VHfS₄ in I4̄ / r2SCAN meta-GGA / density ρ: 3.701 g/cm3 / average nearest-neighbor distance: 2.245 Å / unit-cell edge length a: 5.596 Å / c: 10.25 Å / average Hf-site bond length (4 nearest neighbors): 2.398 Å
Ca3Cu3As2Sb in P-62m / r2SCAN meta-GGA / density ρ: 5.420 g/cm3 / average nearest-neighbor distance: 2.769 Å / unit-cell edge length a: 6.934 Å / c: 4.286 Å / average Cu-site bond length (12 nearest neighbors): 3.041 Å
Ta₃Sc₂S₆ in R32 / DFT (PBEsol) / density ρ: 7.336 g/cm3 / average nearest-neighbor distance: 2.496 Å / unit-cell edge length a: 5.694 Å / c: 19.95 Å / average Sc-site bond length (9 nearest neighbors): 2.814 Å
Sn₃GePb₁₀ in R3m / r2SCAN meta-GGA / density ρ: 7.583 g/cm3 / average nearest-neighbor distance: 2.904 Å / unit-cell edge length a: 4.788 Å / c: 82.73 Å / average Pb-site bond length (4 nearest neighbors): 2.958 Å
TlAgPtF6 in P312 / r2SCAN meta-GGA / density ρ: 6.230 g/cm3 / average nearest-neighbor distance: 2.099 Å / unit-cell edge length a: 6.049 Å / average Tl-site bond length (6 nearest neighbors): 2.731 Å
Cd3Hg2ZnTe6 in P3m1 / DFT (PBEsol) / density ρ: 6.567 g/cm3 / average nearest-neighbor distance: 2.763 Å / unit-cell edge length a: 4.526 Å / c: 22.37 Å / average Te-site bond length (4 nearest neighbors): 2.781 Å
RbKZnTe in F4̄3m / DFT (PBEsol) / density ρ: 3.748 g/cm3 / average nearest-neighbor distance: 3.575 Å / unit-cell edge length a: 8.256 Å / average Zn-site bond length (8 nearest neighbors): 3.575 Å
Mo₃Cu in Pm3̄n / r2SCAN meta-GGA / density ρ: 9.960 g/cm3 / average nearest-neighbor distance: 2.519 Å / unit-cell edge length a: 4.893 Å / average Cu-site bond length (12 nearest neighbors): 2.735 Å
La₂Ru₃CoAl₄ in P4̄m2 / r2SCAN meta-GGA / density ρ: 6.621 g/cm3 / average nearest-neighbor distance: 2.592 Å / unit-cell edge length a: 4.429 Å / c: 9.562 Å / average Al-site bond length (5 nearest neighbors): 2.500 Å
Mo₃Al₄ in I4/mmm / r2SCAN meta-GGA / density ρ: 6.180 g/cm3 / average nearest-neighbor distance: 2.682 Å / unit-cell edge length a: 3.204 Å / c: 20.72 Å / first-shell ⟨d⟩ at the Mo site: 2.700 Å
CdSnMg₂O₄ in Pmm2 / r2SCAN meta-GGA / density ρ: 4.168 g/cm3 / average nearest-neighbor distance: 2.034 Å / unit-cell edge length a: 5.608 Å / b-axis length: 5.641 Å / c: 4.328 Å / average Mg-site bond length (4 nearest neighbors): 1.985 Å
Pb₃Zn₂S₄Se in R3m / DFT (PBEsol) / density ρ: 7.221 g/cm3 / average nearest-neighbor distance: 2.702 Å / unit-cell edge length a: 3.915 Å / c: 49.87 Å / average Zn-site bond length (6 nearest neighbors): 2.643 Å
Co3P in I-4 / DFT (PBEsol) / density ρ: 8.352 g/cm3 / average nearest-neighbor distance: 2.192 Å / unit-cell edge length a: 8.761 Å / c: 4.305 Å / first-shell ⟨d⟩ at the Co site: 2.504 Å
Hg2Sn2Se3Te in Amm2 / r²SCAN+rVV10 / density ρ: 7.729 g/cm3 / average nearest-neighbor distance: 2.800 Å / unit-cell edge length a: 8.300 Å / b-axis length: 4.006 Å / c: 12.96 Å / average Hg-site bond length (5 nearest neighbors): 2.975 Å
CuCo₇ in P6̄m2 / r2SCAN meta-GGA / density ρ: 9.187 g/cm3 / average nearest-neighbor distance: 2.466 Å / unit-cell edge length a: 4.973 Å / c: 4.018 Å / average Cu-site bond length (12 nearest neighbors): 2.481 Å
In₃AlP₂Sb₂ in C2 / r2SCAN meta-GGA / density ρ: 4.891 g/cm3 / average nearest-neighbor distance: 2.569 Å / unit-cell edge length a: 12.23 Å / b-axis length: 12.24 Å / c: 8.664 Å / interaxial angle β in the conventional cell: 134.9 °
InAlS₂ in I4̄2d / HSE06 hybrid DFT / density ρ: 3.416 g/cm3 / average nearest-neighbor distance: 2.482 Å / unit-cell edge length a: 6.874 Å / c: 8.474 Å / average S-site bond length (2 nearest neighbors): 2.258 Å
Sc₂Ru₄GaSn in P4/mmm / r2SCAN meta-GGA / density ρ: 9.075 g/cm3 / average nearest-neighbor distance: 2.710 Å / unit-cell edge length a: 4.458 Å / c: 6.286 Å / average Sn-site bond length (8 nearest neighbors): 2.762 Å
W2Ir3Ru3 in P-3m1 / r2SCAN meta-GGA / density ρ: 18.21 g/cm3 / average nearest-neighbor distance: 2.671 Å / unit-cell edge length a: 5.479 Å / c: 8.750 Å / average W-site bond length (12 nearest neighbors): 2.721 Å
cubic GeTe in Fm-3m / r²SCAN+rVV10 / density ρ: 6.351 g/cm3 / average nearest-neighbor distance: 2.969 Å / unit-cell edge length a: 5.938 Å / average Te-site bond length (6 nearest neighbors): 2.969 Å [expt.: density 5.97 g/cm³ (NaCl type, solid at the melting point), a = 6.01 Å (β, rock-salt, high-temperature phase, stable above 630-700 K)]
PtN2 in Pa-3, +0.5% uniaxial strain along [001] / HSE06 hybrid DFT / density ρ: 13.49 g/cm3 / average nearest-neighbor distance: 1.632 Å / shortest Pt nearest-neighbour distance: 2.066 Å / maximum first-shell bond length around platinum: 2.074 Å / average transverse strain: -0.052 %
Pb₄Hg₂SeTe₅ in Cm / r2SCAN meta-GGA / density ρ: 7.066 g/cm3 / average nearest-neighbor distance: 2.879 Å / unit-cell edge length a: 15.86 Å / b-axis length: 4.526 Å / c: 12.90 Å / interaxial angle β in the conventional cell: 98.75 °
YPdSi in P6₃/mmc / DFT (PBEsol) / density ρ: 6.584 g/cm3 / average nearest-neighbor distance: 2.656 Å / unit-cell edge length a: 4.265 Å / c: 7.154 Å / average Pd-site bond length (3 nearest neighbors): 2.462 Å
RbTlZn2P2 in P-3m1 / DFT (PBEsol) / density ρ: 5.551 g/cm3 / average nearest-neighbor distance: 2.694 Å / unit-cell edge length a: 4.033 Å / c: 10.25 Å / average P-site bond length (3 nearest neighbors): 2.331 Å
Y₂ScInAs₄ in I4̄m2 / r2SCAN meta-GGA / density ρ: 5.612 g/cm3 / average nearest-neighbor distance: 2.829 Å / unit-cell edge length a: 5.737 Å / c: 11.46 Å / average As-site bond length (6 nearest neighbors): 2.868 Å
BaCo₃O₄ in Cmmm / DFT (PBEsol) / density ρ: 5.480 g/cm3 / average nearest-neighbor distance: 1.964 Å / unit-cell edge length a: 5.286 Å / b-axis length: 10.70 Å / c: 4.054 Å / average Co-site bond length (4 nearest neighbors): 1.854 Å
VMoGe₃As in Cm / r2SCAN meta-GGA / density ρ: 8.180 g/cm3 / average nearest-neighbor distance: 2.619 Å / unit-cell edge length a: 8.180 Å / b-axis length: 4.673 Å / c: 9.340 Å / interaxial angle β in the conventional cell: 90.01 °
HfS₂ in Pa3̄ / HSE06+D3 / density ρ: 6.643 g/cm3 / average nearest-neighbor distance: 2.550 Å / unit-cell edge length a: 6.237 Å / d_min(Hf–any atom): 2.550 Å [expt.: HfS2 (P-3m1): density 6.03 g/cm³]
Ni₂SiSe₄ in Fd3̄m / r2SCAN meta-GGA / density ρ: 5.818 g/cm3 / average nearest-neighbor distance: 2.396 Å / unit-cell edge length a: 10.18 Å / first-shell ⟨d⟩ at the Se site: 2.374 Å
Zr₃Nb₂Pt in Cmmm / r2SCAN meta-GGA / density ρ: 9.270 g/cm3 / average nearest-neighbor distance: 2.904 Å / unit-cell edge length a: 4.736 Å / b-axis length: 14.24 Å / c: 3.477 Å / first-shell ⟨d⟩ at the Zr site: 3.098 Å
Y₃Rh₂Au in P4/mmm / DFT (PBEsol) / density ρ: 9.087 g/cm3 / average nearest-neighbor distance: 2.955 Å / unit-cell edge length a: 3.411 Å / c: 10.52 Å / average Rh-site bond length (8 nearest neighbors): 2.940 Å
Mn₂ZrCSi in Cmcm, opposite spins on successive (100) layers / r2SCAN meta-GGA / density ρ: 6.232 g/cm3 / average nearest-neighbor distance: 2.057 Å